Calculated properties

Formula; Space group; System; Theory; Result
La₂Pt₃AuSn₄; P-4m2; -; r2SCAN; "size of the Au NMR quadrupolar coupling CQ 125 MHz; highest-frequency Au NQR line 62.4 MHz"
C₁₄H₉IN₂; P-1; -; r2SCAN+rVV10 shifted to the HSE06 gap; Vd 6.3
La6Ir2PtN; P21/c; -; r2SCAN; "EFG Vzz (Ir) 24.7 ×10²¹ V/m²; asymmetry parameter η of the Ir EFG tensor 0.31; size of the Ir NMR quadrupolar coupling CQ 487 MHz; highest-frequency Ir NQR line 248 MHz"
V(PO4)F; C2/c; -; r2SCAN+U; "one-dimensional rms displacement of V atoms at 0 K 0.038 Å; one-dimensional rms displacement of P atoms at 0 K 0.040 Å; one-dimensional rms displacement of O atoms at 0 K 0.057 Å; one-dimensional rms displacement of F atoms at 0 K 0.060 Å"
Ca₂InRuO₆; C2/m; -; r2SCAN + spin-orbit coupling; "orbital magnetic moment of ruthenium with spins along [−0.02 1 0.14] -0.019 μ_B; orbital magnetic moment of ruthenium with spins along [0.58 −0.05 1] -0.018 μ_B"
PtAuSbO₆; C2/c; -; r2SCAN; "closest Pt–O contact distance 1.95 Å; closest Sb–O contact distance 1.96 Å; closest Au–O contact distance 2.03 Å"
SrAuCrTe₃; P2₁/m; -; r2SCAN+rVV10; "EFG Vzz (Au) 6.73 ×10²¹ V/m²; asymmetry parameter η of the Au EFG tensor 0.61; size of the Au NMR quadrupolar coupling CQ 89.0 MHz; highest-frequency Au NQR line 47.2 MHz"
GaNbO₄; Pnc2; -; r2SCAN; "root-mean-square displacement of oxygen atoms along a at 298 K 0.071 Å; rms vibrational amplitude of O in the b direction at 298 K 0.074 Å; root mean square atomic displacement (O, ∥ c, 298 K) 0.075 Å"
Lu₅Ru₂O₁₂; C2/m; -; HSE06; "magnitude of the largest Ru magnetic moment within atomic spheres 1.40 μ_B; magnitude of the largest O magnetic moment within atomic spheres 0.23 μ_B"
La₂Fe₂Al; Cmmm; -; r2SCAN; "Neel temperature 561 K; T_MFA 1170 K; Curie–Weiss θ 1100 K"
SrBi₂Al₂O₇; R32; -; r2SCAN; "root mean square atomic displacement (O, ∥ c, 298 K) 0.136 Å; √⟨u_⊥c²⟩ of O at 298 K 0.120 Å"
La₂RuAuN; P4/mmm; -; r2SCAN; "EFG Vzz (Au) -3.57 ×10²¹ V/m²; asymmetry parameter η of the Au EFG tensor 0.00; size of the Au NMR quadrupolar coupling CQ 47.2 MHz; highest-frequency Au NQR line 23.6 MHz"
ordered SnTe₀.₂Se₀.₈; C2/m; electron transport; HSE06 + spin-orbit coupling; thermopower S with 1e+21 carriers/cm³ at 600 K -62 μV/K
Rb₃Y₃NpS₈; R-3m; -; r2SCAN+rVV10; computed minimum vertical gap between the valence and conduction bands 1.62 eV
Hg₂CdTe₃; Cc; -; r2SCAN+rVV10; "one-dimensional rms displacement of Hg atoms at 0 K 0.050 Å; one-dimensional rms displacement of Cd atoms at 0 K 0.050 Å; one-dimensional rms displacement of Te atoms at 0 K 0.044 Å"
Pd5Zn; Cmmm; -; r2SCAN + spin-orbit coupling; "magnetic anisotropy constant K 0.085 MJ/m³; magnetic anisotropy energy (MAE) 0.0093 meV per magnetic atom"